Computed values

amorphous InGaZnO4 quenched at 270 K/ps, O atom (neighbours Zn at 1.99 Å (which has 4 O), In at 2.13 Å (5 O), In at 2.29 Å (5 O), In at 2.37 Å (6 O)), defect-free, quenched sample 3, 1 eV broadening, energy scale calibrated to ZnO's measured peak by LAK with a full core hole on r2SCAN geometries (remark: such values missed their lab check; a learned potential made the glass) -> O K-edge XANES onset energy at σ = 0.25 Mb 531.37 eV, normalized first moment of the O K-edge XAS spectrum over 528–548 eV 537.96 eV, O K-edge XAS peak position (1st of 3 peaks) 533.1 eV, O K-edge absorption peak energy (2nd of 3 peaks) 535.8 eV, O K-edge XANES peak position (peak 3 of 3) 538.0 eV
amorphous InGaZnO_x (In/Ga/Zn molar ratio 4/2/3), random O atom, defect-free by r2SCAN with half a core hole (remark: such values missed their lab check; a learned potential made the glass) -> O K-edge XANES onset at 0.25 Mb (mean of the 3 sites with 3 In and 1 Zn nearest neighbours, broadened by 1 eV, energy scale aligned to the measured ZnO peak) 531.35 eV, O K-edge XANES onset at 0.25 Mb (mean of the 4 sites with 1 In and 2 Ga nearest neighbours, broadened by 1 eV, energy scale aligned to the measured ZnO peak) 532.38 eV, ⟨E_onset⟩ of the O K edge (mean of 6 sites coordinated to 1 In + 1 Ga + 1 Zn, σ_abs = 0.25 Mb, broadening 1 eV, aligned to exp. ZnO peak) 531.73 eV, mean O K-edge centroid energy for 32 sites (528–548 eV window, 1 eV broadening, calibrated against the experimental ZnO peak) 538.77 eV, lowest of 32 site-resolved oxygen K-edge absorption centroids (taken from 528 to 548 eV, spectra broadened by 1 eV and calibrated to the experimental ZnO peak) 538.33 eV, highest O K-edge XAS centroid among 32 sites (528–548 eV window, 1 eV broadening, aligned to the experimental peak of ZnO) 539.45 eV
amorphous In-Ga-Zn oxide (In:Ga:Zn = 2:1:1), O atom (neighbours Ga at 1.82 Å (which has 4 O), Ga at 1.87 Å (6 O), In at 2.20 Å (6 O)), defect-free, quenched sample 4, 1 eV broadening, energy scale calibrated to ZnO's measured peak by r2SCAN with a full core hole (remark: such values missed their lab check; a learned potential made the glass) -> O K-edge XANES onset energy at σ = 0.25 Mb 532.50 eV, normalized first moment of the O K-edge XAS spectrum over 528–548 eV 539.05 eV, O K-edge XAS peak position (1st of 3 peaks) 534.5 eV, O K-edge absorption peak energy (2nd of 3 peaks) 538.4 eV, O K-edge XANES peak position (peak 3 of 3) 540.5 eV
amorphous InGaZnO_x (In/Ga/Zn molar ratio 1/3/6), O atom (neighbours Zn at 2.01 Å (which has 4 O), Ga at 2.06 Å (5 O), Zn at 2.16 Å (5 O), In at 2.21 Å (6 O)), defect-free, quenched sample 4, 1 eV broadening, energy scale calibrated to ZnO's measured peak by LAK with a full core hole on r2SCAN geometries (remark: such values missed their lab check; a learned potential made the glass) -> O K-edge XANES onset energy at σ = 0.25 Mb 532.03 eV, normalized first moment of the O K-edge XAS spectrum over 528–548 eV 538.21 eV, O K-edge XAS peak position (1st of 3 peaks) 533.8 eV, O K-edge absorption peak energy (2nd of 3 peaks) 536.6 eV, O K-edge XANES peak position (peak 3 of 3) 540.1 eV